Computed values

With harmonic transition-state theory on r²SCAN+rVV10//rev-vdW-DF2, we obtain for the reaction Al(CH3)2Cl2* + TaCl4* → Ta(CH3)Cl4* + Al(CH3)Cl2* on Al-terminated Al3Ta(110) (remark: the same calculation in rev-vdW-DF2 missed its lab check on barriers; the program warned about an electronic state; the saddle is only one stage's, and another may be higher; DFT didn't follow the whole path; further bonds break past the saddle) a base-10 logarithm of the per-site forward rate constant in s⁻¹ at 200 °C and unit coverages of -14.2, a base-10 logarithm of the per-site forward rate constant in s⁻¹ at 300 °C and unit coverages of -9.8 and a base-10 logarithm of the per-site forward rate constant in s⁻¹ at 400 °C and unit coverages of -6.7.
Calculations on CH₃C(CH)CH₂(ads) → CH₃C(CH)CH(ads) + H(ads) on hexagonal MoSi₂(101̄1) (Si termination) with harmonic transition-state theory on optB88-vdW//rev-vdW-DF2 (remark: the same calculation in rev-vdW-DF2 missed its lab check on barriers) yield a log10 of the forward rate constant in s⁻¹ at 200 °C of 6.7, a log10 of the forward rate constant in s⁻¹ at 300 °C of 7.8, a log10 of the forward rate constant in s⁻¹ at 400 °C of 8.5 and a lg(k_rev/s⁻¹) at 300 °C, site-normalised, unit coverages of 3.4.